{"compound": "rhombohedral SrCd3O4", "space_group": "R-3c, #167", "system": "element: Sr", "method": "harmonic phonons in HSE06 (as a correction to r2SCAN's)", "lowest HSE06 optical phonon frequency at Γ (negative if imaginary) [1/cm]": 69, "highest zone-centre mode wavenumber from HSE06 neglecting LO/TO splitting [1/cm]": 546, "wavenumber of the softest cell-doubling phonon with the HSE06 hybrid functional (negative when imaginary) [1/cm]": 27, "HSE06 most negative phonon frequency (0 if no imaginary modes) [1/cm]": 0, "HSE06 maximum phonon frequency ω_max [1/cm]": 546, "HSE06 mean phonon frequency ⟨ω⟩ [1/cm]": 218}
{"compound": "Cs3Mg3VW3O16", "space_group": "R3c", "system": "element: Mg", "method": "harmonic phonons in HSE06 (as a correction to r2SCAN's)", "remark": "relaxed again to a c axis 9% longer than its try's", "lowest HSE06 optical phonon frequency at Γ (negative if imaginary) [1/cm]": 21, "highest zone-centre mode wavenumber from HSE06 neglecting LO/TO splitting [1/cm]": 1025, "wavenumber of the softest cell-doubling phonon with the HSE06 hybrid functional (negative when imaginary) [1/cm]": 24, "HSE06 most negative phonon frequency (0 if no imaginary modes) [1/cm]": 0, "HSE06 maximum phonon frequency ω_max [1/cm]": 1026, "HSE06 mean phonon frequency ⟨ω⟩ [1/cm]": 357}